Computed values

| Formula | Symmetry | System | Method | Remark | Formation enthalpy [eV] |
|---|---|---|---|---|---|
| Al4P3As | #38 | neutral Al-on-As antisite defect, under -1% of biaxial strain in the (001) plane, 32-atom cell, from the pure elements | SevenNet-0 (machine-learned potential) | - | 2.48 |
| cubic perovskite BaMoO3 | Pm-3m | neutral Mo vacancy, 40-atom cell, from the pure elements | GGA-PBEsol | doubtful: the cell's symmetry or starting geometry may have kept it from a lower structure | 2.46 |
| Na3AuS2 | #167 | neutral S vacancy, 24-atom cell, from the pure elements | PET-OMat-S (machine-learned potential) | - | 2.50 |
| WMo3S2Se6 | #156 | neutral Se vacancy (site 4 of 6), 36-atom cell, from the pure elements | PET-MAD-S 1.6+D3(BJ) (machine-learned potential) | - | 2.84 |
| zabuyelite (Li2CO3) | - | neutral Li vacancy, 36-atom cell, from the pure elements | MACE-MPA-0 (machine-learned potential) | - | 3.87 |
| Y2O3 | #167 | neutral O vacancy, 30-atom cell, Y-rich | r2SCAN meta-GGA | - | 0.70 |
| Mg2SiGeO6 | Cm | neutral O vacancy (site 6 of 6), 30-atom cell, from the pure elements | GGA-PBEsol | - | 5.76 |
| Ti5Ge3 | #193 | neutral Ti vacancy (8-fold site), 32-atom cell, Ti-rich | MS2 | doubtful: it includes the strain energy of another functional's geometry | 2.42 |